Mg5Au (10-10) surface in R32, 7.7 Å thick film by PBE → electronic density of states near the Fermi level (within about 0.2 eV) 0.488 states/eV per atom
Hf2TaS2Se4 in Cm by PBE+D3(BJ) → electronic density of states near the Fermi level (within about 0.2 eV) 0.303 states/eV per atom